DFT results

## Ru2B3 in P63/mmc, (10-11) top surface, current in that plane and perpendicular to [-12-10], single crystal with fully diffuse surfaces
r2SCAN + a Boltzmann size-effect model results
remark: not checked against measurements; its bulk resistivity comes from a calculation that missed its lab check
line resistivity at 295 K (5 nm CD, aspect ratio 1): 29.9 μΩ cm
line resistivity at 295 K (10 nm CD, aspect ratio 1): 18.9 μΩ cm
line resistivity at 295 K (20 nm CD, aspect ratio 1): 13.4 μΩ cm

## vitreous Si2N2O, one H2 molecule, at one cell's bottleneck, in a ring of 5 Si, 3 N and 2 O atoms, centred 1.5 Å from the nearest atom of the undisturbed glass, closest contact H to O 1.89 Å
rev-vdW-DF2 on r2SCAN+rVV10 geometries results
remark: not checked against measurements; a learned potential made the glass
gas permeation barrier, taken as the maximum insertion energy along the easiest path through the glass with respect to the free gas: 1.93 eV
Ea for diffusion (highest transition state on the easiest route through the glass vs. the most stable site): 1.98 eV

## gaseous GeH3(NMe2), name: (dimethylamino)germane
r2SCAN-D4//ωB97X-D3(BJ) results
remark: not checked against measurements
VIE: 8.09 eV
adiabatic ionisation potential (AIP): 7.50 eV

## W (110), bare, tetrakis(dimethylamido)zirconium adsorbed on a full inhibitor layer of butanethiol (bound by BuSH → C4H9* + S* + ½ H2; 2.7 per nm²), 1.48 nm² cell
r2SCAN+rVV10 results
remark: not checked against measurements
molecular adsorption energy (negative if bound): -0.56 eV

## Cu_Ga in free-standing monolayer GaS
HSE06 hybrid DFT results
remark: not checked against measurements
formation energy when neutral (from fcc Cu and solid Ga): 1.84 eV

## anatase polymorph of TiO2 with substitution of 1 Ti by Be and 2 O by F in every 8 formula units, lowest arrangement found, stress-free, space group P1, the ideal anatase cell's axes a ≤ b
DFT (PBEsol) results
remark: not checked against measurements; includes local shifts around the defects
average polar displacement of Ti along a: 0.008 Å
polar displacement parallel to b averaged over titanium sites: 0.010 Å
average polar displacement of Ti along c: 0.073 Å

## Al(CH3CH(CH2)CH3)2(Me-amd) adsorbed on Al/Ir-terminated IrAl(110), Me-amd: N,N'-dimethylacetamidinate
RPBE//rev-vdW-DF2 results
remark: the same calculation in rev-vdW-DF2 missed its lab check
adsorption energy E_ads (negative = bound): 0.08 eV
ΔE_form (ref. Al(s), CH4(g), NH3(g), H2(g)): 10.91 eV

## silicon monovacancy on the mixed iridium–silicon termination of MnP-type IrSi(010), ideal cut
DFT (PBEsol) results
remark: not checked against measurements; the perfect crystal would probably distort at 0 K; this ideal face wouldn't be stable in equilibrium; the crystal distorts easily, so it may depend on the cell; may not be converged with the cell's size
effective energy of formation at 300 °C with respect to the bulk stoichiometric crystal: 0.67 eV

## hydroxylated monoclinic HfO2(-111) with terminal and bridging OH densities of 2.3 and 2.3 nm⁻² respectively, loss peak (mostly the O-H stretch of OH bonded to Hf) in the infrared difference spectrum (after less before, reacting groups only, field normal to the surface, 20 cm-1 line width) of the step OH* + EtSH → SEt* + H2O, 1.3 nm² cell
r2SCAN+rVV10 results
remark: such values missed their lab check in r2SCAN+rVV10; the product may have lower forms
harmonic normal-mode frequency: 3809 1/cm

## Cu (111), bare, reaction HfCp2Cl2 → C10H9Cl2Hf* + H* (by C-H scission; HfCp2Cl2 = dichlorobis(cyclopentadienyl)hafnium), 0.88 nm² cell
r2SCAN+rVV10 results
qB(reacting C, TS) from Bader charge analysis: -0.36 e
qB(reacting H, TS) from Bader charge analysis: -0.09 e

## amorphous-phase InGaZnO4, Zn atom (bonded to 4 O; 3.40 Å from the defect) at an O vacancy holding two H (charge +2; as one H on metal and a hydroxyl; the missing O was bonded to 2 Ga and 1 Zn; nearest metals Ga at 1.8 Å, Ga at 1.9 Å, Zn at 2.5 Å, Zn at 3.9 Å and Ga at 3.9 Å)
r2SCAN meta-GGA results
remark: not checked against measurements; a learned potential made the glass; without the cell's charged background, about 0.2 eV higher per unit of positive charge; with the core hole its sign may differ
initial-state Zn 1s binding energy relative to the average for zinc in the defect-free film: 0.01 eV
initial-state ΔBE(Zn 1s) vs. the same atom without the defect: 0.12 eV

## amorphous InGaZnO_x (In/Ga/Zn molar ratio 3/1/2), O atom (bonded to 2 In and 1 Ga; 3.96 Å from the defect) at an O vacancy holding one H (charge +1; as H on metal; the missing O was bonded to 2 In and 1 Ga; nearest metals Ga at 1.8 Å, In at 2.2 Å, In at 2.4 Å, Ga at 3.4 Å and Zn at 3.5 Å)
LAK on r2SCAN geometries results
remark: such values missed their lab check; a learned potential made the glass; the sign means little, as η is near 1
¹⁷O QCC (C_Q): -4.95 MHz

## amorphous In-Zn oxide (In:Zn = 1:3), In atom (neighbours O at 2.03, 2.10, 2.14, 2.19 and 2.24 Å; nearest metal Zn at 2.90 Å), defect-free, quenched sample 3
HSE06 ΔSCF on r2SCAN geometries results
remark: not checked against measurements; a learned potential made the glass
ΔBE(In 3d) relative to the In mean in the defect-free film: 0.02 eV

## amorphous Al2O3 with 7.2 OH per 100 Å² of surface, reaction O-H* + SiH3(nBu) → O-SiH2(nBu)* + H2 (SiH3(nBu) = butylsilane), 1.11 nm² cell, gas at 10 Pa
transition-state theory on rev-vdW-DF2//r2SCAN+rVV10 results
remark: this method missed its lab check on sticking probabilities; a higher saddle may lie on the way; includes a surface proton's move; one patch of a glass that a learned potential made; the slab has a lower form
base-10 logarithm of the per-site net rate in s⁻¹ at 150 °C, assuming no competing reactions: -4.8
base-10 logarithm of the per-site net rate in s⁻¹ at 250 °C, assuming no competing reactions: -4.4
base-10 logarithm of the per-site net rate in s⁻¹ at 350 °C, assuming no competing reactions: -4.1
base-10 logarithm of the per-site net rate in s⁻¹ at 450 °C, assuming no competing reactions: -3.8

## gas-phase addition pathway from OsO4 + Si2H6 to OsO2(SiH3O)2
ωB97X-D3(BJ) results
ΔrS(298 K, 1 bar): -132.9 J/(mol K)
zero-point vibrational energy contribution to the heat of reaction: 10.8 kJ/mol

## gas-phase dissociation RuCp(SiH3)(CO)2⁻ → Ru(SiH3)(CO)2 + Cp⁻
ωB97M-V//ωB97X-D3(BJ) results
remark: not checked against measurements
D(0 K): 3.05 eV

## aqueous conversion of [Cu(C3H2O4)(OH)(H2O)2]⁻ (square pyramidal, doublet, ligand bound by 2 carboxyl O) to [Cu(C3H2O4)(OH)(H2O)]⁻ (square planar, doublet, ligand bound by 2 carboxyl O), balanced by liquid water; ligand, in any protonation state: malonate
r2SCAN-D4/SMD//B3LYP-D4 with no outer waters results
remark: not checked against measurements
standard Gibbs energy change (ΔG°, 25 °C): -1.8 kJ/mol

## electron-induced heterolytic cleavage IrO2 → IrO⁺ + O⁻ in the gas phase
CCSD(T)//ωB97X-D3(BJ) results
remark: not checked against measurements; some of this molecule's thresholds have a large triples correction; includes a large, rough spin-orbit shift
thermochemical threshold at 0 K: 13.60 eV

## P4mm PbZr0.5Ti0.5O3(001) ferroelectric capacitor with SrO-terminated SrIrO3(001) top and bottom electrodes in short circuit, 17 cation planes thick, ending in (Zr,Ti)O2, ordered alloy, cubic perovskite SrIrO3 strained to fit the film, abrupt single-domain model
LDA on r2SCAN+rVV10 geometries results
remark: the same calculation in HSE06 missed its lab check; sensitive to spin; a band edge is near the Fermi level in r2SCAN+rVV10, so carriers may spill into the film
n-type SBH (polarization away from the interface): 1.84 eV
n-type SBH (polarization into the interface): -0.08 eV
depth of the valence-band maximum below the electrode Fermi level (P away from the interface): 0.54 eV
EF − EV at the interface that the polarisation points towards: 2.45 eV

## pseudomorphic Hf on Nb(100)
r2SCAN+rVV10 results
remark: this method missed its lab check on wetting
energy change per atom on transferring metal from its unstrained bulk to monolayer 1 (negative when it wets): -0.54 eV
formation energy per atom of monolayer 2 relative to the unstrained bulk metal: 0.25 eV
formation energy per atom of monolayer 3 relative to the unstrained bulk metal: 0.09 eV
energy per unit area to cover the bare substrate with one monolayer taken from the bulk metal: -0.79 J/m2
adsorption energy per atom of the first monolayer, free-atom reference (positive = exothermic): 7.22 eV
first-monolayer subsurface energy relative to the surface overlayer, per atom (negative if burial is favoured): 0.89 eV

## interstitial H near the interface of SiO2 on the polar faces of 4H-SiC, 1.1 Å into the amorphous SiO2 from interface 2, the C face, (000-1), of 4H-SiC against SiO2, bonded to 1 O at charge +1, bonded to 1 O at charge -1
HSE06 hybrid DFT results
remark: one site in one model; shallow levels aren't counted; probably a metastable form; the H stays a proton, with its electrons on the stack's own atoms; its depth differs with its charge
stable charge state q at EF = EV (4H-SiC): 1 e
most stable charge state when EF lies at the CBM of 4H-SiC: -1 e

## gas-phase protolysis Ru(C2H5)Cp(CO)2 + HCl → RuCpCl(CO)2 + C2H6
PBE0-D3(BJ)//ωB97X-D3(BJ) results
remark: the same calculation in ωB97M-V missed its lab check on activation energies; one step's saddle wasn't found in DFT
enthalpy of the singlet transition state for step 1 of 2 relative to the separated reactants at 298 K: 73.0 kJ/mol

## HfI4 adsorbed on α-quartz SiO2(0001) with 9.7 × 10¹⁴ geminal silanols per cm², coverage 0.70 per nm², intact
r2SCAN+rVV10 results
shortest interfacial Hf-O bond, adsorbate Hf to substrate O: 2.35 Å
shortest O-H···I hydrogen bond length, from surface H to acceptor I: 2.68 Å
largest-magnitude change in Hf-I bond length on adsorption (signed): 0.062 Å

## t-ZrO2 (space group P42/nmc) with 6.25% Si placed in adjacent cation planes in turn, the planes perpendicular to c of the polar phase, stress-free, Zr30Si2O64 cell
DFT (PBEsol) results
remark: the same calculation in r2SCAN+rVV10 missed its lab check
mean static relative permittivity at constant strain: 39.9
lowest eigenvalue of the clamped static dielectric tensor: 23.7
intermediate principal clamped static permittivity ε^S: 45.6
largest eigenvalue of the static dielectric tensor at fixed strain: 50.5